Simulation summary

When an added N atom (bonded to 2 W at 1.97 to 2.14 Å and 2 Hf at 2.08 to 2.26 Å; 1.7 Å into the monoclinic HfO2(010) from the electrode's outer plane) at interstitial N (1.7 Å into the monoclinic HfO2(010) from the electrode's outer plane) in a stack of W(110)/m-HfO$_2$(010)/W(110) (+5.6 O/nm²) is calculated with PBEsol ΔSCF on r²SCAN geometries (remark: atoms' shifts narrowly missed their lab check; one small model of the interface; atoms move off their sites; the oxide's binding energies are probably too high), the N 1s core-electron binding energy (CEBE) from the Fermi level, with one-line calibration to experiment is 396.56 eV.
When gaseous WCl5(NHMe) (name: pentachloro(methylamido)tungsten) is calculated with ωB97M-V without VV10//ωB97X-D3(BJ) (remark: not checked against measurements), the orientationally averaged static electronic polarizability is 22.4 Å3.
When a substrate-free alpha-Al$_2$O$_3$ film (R-3c corundum) with (01-12) orientation and 8 layers of cations (H$_2$O adsorbed on both surfaces at 3 per 24 Å² each, indexed to lattice parameters 4.8, 4.8 and 13.0 Å) is calculated with LDA on r²SCAN+rVV10 geometries (remark: not checked against measurements; some molecules are loosely bound and turn easily; sensitive to the arrangement of H), the abs. face-to-face vacuum-level offset is 0.00 eV.
We ran r²SCAN-D4//ωB97X-D3(BJ) on gaseous Hf(NMe2)2 (name: bis(dimethylamido)hafnium) (remark: not checked against measurements) and found that its vertical IE is 5.65 eV and its adiabatic IP is 5.44 eV.
We ran DFT-r2SCAN on Al–Sc co-doped polar o-phase HfO$_2$ (Pca2_1) with Al on 3.12% and Sc on 3.12% of cation sites, compensated by vacancies on 1.56% of O sites (zero stress, one Hf$_{30}$AlScO$_{63}$ special quasirandom structure (SQS)) (remark: not checked against measurements) and found that its a lattice parameter is 5.243 angstrom, its b-axis lattice parameter is 5.024 angstrom and its lattice constant c is 5.050 angstrom.
We ran r²SCAN+rVV10 on the reaction Nb-O + H2O → Nb-OH + H-O of one molecule with one Nb-O bond in a-Nb$_2$O$_5$ (for one representative 2.05 Å Nb–O bond, attacked Nb coordinated by 7 O, leaving O by 2 Nb, Nb–O–Nb angle 110°) (remark: a learned potential made the glass; other bonds change too; the attacked bond doesn't fully break) and found that its zero-point energy correction to the transition-state energy relative to the free gas and the empty glass is 0.01 eV and its change in zero-point energy on reaction (from the free molecule and the empty glass) is 0.09 eV.
We ran HSE06 on r²SCAN geometries (VASP) on Bi on Sb's site at the intrinsic stacking fault on (111) in InSb [F-43m] (charge 0, relative to its site in the bulk) (remark: not checked against measurements) and found that its segregation energy E$_{seg}$ (negative if favourable) in locally hexagonal stacking, 0.5 Å from the fault centre on the anion-face side is -0.003 eV and its relative energy of the site with local hexagonal stacking 3.3 Å from the fault midplane on the cation-face side is -0.006 eV.
When the reaction aniline → NHPh* + H* (by N-H scission, opening one of the surface's Si-O bonds) on amorphous SiO2 with 4.1 OH per nm² (1.45 nm² cell) is calculated with rev-vdW-DF2//r²SCAN+rVV10 (remark: r2SCAN+rVV10 missed its lab check on barriers; one patch of a glass that a learned potential made; the slab has a lower form), the E$_a$ from the adsorbed state is 1.73 eV and the apparent barrier (transition state vs. separated reactants) is 0.70 eV.
We ran DFT-r2SCAN on S substituting for Rh at the Σ5 (310)[001] symmetric tilt grain boundary in RhAl with the CsCl structure (solute on the Rh site 1.4 Å away from the interface plane, boundary area of 0.84 nm² per solute atom) (remark: not checked against measurements; the solute relaxes over 1 Å off that site) and found that its segregation energy E$_{seg}$ (zero: solute substituting in bulk RhAl, negative: bound) is -1.92 eV.
When an inhibitor layer of aniline (bound by aniline → C6H6N* + H*) on adsorbate-free (010) face of NiSi (Miller indices referred to the Pnma cell with b shortest) (surface cell area 1.13 nm²) is calculated with r²SCAN+rVV10 (remark: this method missed its lab check on layers' densities and losses; the slab has a lower form), the differential adsorption reaction energy per molecule, 0 → 0.9 molecules/nm² (negative = exothermic) is -2.15 eV, the differential adsorption reaction energy per molecule, 0.9 → 1.8 molecules/nm² (negative = exothermic) is -1.90 eV, the differential adsorption reaction energy per molecule, 1.8 → 2.7 molecules/nm² (negative = exothermic) is -1.40 eV and the differential adsorption reaction energy per molecule, 2.7 → 3.5 molecules/nm² (negative = exothermic) is -1.04 eV.
When the reaction Hf* + 4 F* + Ga(NMe2)3(g) → Hf vacancy + HfF3(NMe2)(g) + GaF(NMe2)2(g) at a top Hf atom (originally bonded to 6 F) on HfF4(100) (1.52 nm² cell) is calculated with r²SCAN+rVV10 (remark: this method missed its lab check on which materials etch), the overall reaction energy per atom removed is 4.01 eV.
We ran CCSD(T)//PBE0-D3(BJ) on the gas-phase reaction Re(CF3)(CO)5 → Re(CF3)(CO)4 + CO (remark: not checked against measurements) and found that its ΔH$_{diss}$(298 K) of the bond is 167.6 kJ/mol.